DFT results

Within r2SCAN+rVV10, trigonal CdSr₂S₃(011̄3) surface (#164) is found to have a surface energy of 0.61 J/m².
The (11-21) surface of ZrOsB (P-62m) was studied in r2SCAN, where its surface energy equals 2.86 J/m².
Within r2SCAN+rVV10, the (10-11) surface of Na2SeS (P-6m2) is found to have a surface energy of 0.46 J/m².
Within r2SCAN, orthorhombic Ta₆Bi₆SrBa₂O₂₇(013) surface (#71) is found to have a surface energy of 1.04 J/m².
Within r2SCAN, the (10-17) surface of SrHf(BO3)2 (R-3) (remark: perhaps lowered by a distortion) is found to have a surface energy of 0.83 J/m².
Within r2SCAN+rVV10, monoclinic VO₅As(110) surface (#9) (remark: may be polar) is found to have a surface energy of 0.92 J/m².
Within r2SCAN, tetragonal Ga₂CoNb₅(110) surface (#140) is found to have a surface energy of 2.18 J/m².
triclinic Pb₅TlCs₆Br₁₈(011̄) surface (#2) was studied in r2SCAN+rVV10 (remark: perhaps lowered by a distortion), where its surface energy equals 0.28 J/m².
cubic PtMgTe(100) surface (#216) was studied in r2SCAN+rVV10, where its surface energy equals 0.93 J/m².
rhombohedral Os₁₀Ta₃Zr₂Sc₅(0001) surface (#160) was studied in r2SCAN, where its surface energy equals 2.74 J/m².
The (211) surface of C15 HfW2 (Fd-3m) was studied in PBEsol, where its surface energy equals 3.39 J/m².
Within r2SCAN+rVV10, trigonal Al₁₄As₃P₁₁(213̄0) surface (#143) is found to have a surface energy of 1.04 J/m².
Within r2SCAN, rhombohedral Al₂PtMgO₆(011̄2) surface (#146) (remark: may be polar) is found to have a surface energy of 1.86 J/m².
Within r2SCAN+rVV10, the (132) surface of Zn4GeTe5 (I-4) is found to have a surface energy of 0.32 J/m².
Within r2SCAN+rVV10, trigonal ordered Ga₀.₅Al₀.₅N(101̄0) surface (#156) is found to have a surface energy of 2.33 J/m².
The (0001) surface of Sc2ZrRe5 (R-3m) was studied in r2SCAN, where its surface energy equals 2.70 J/m².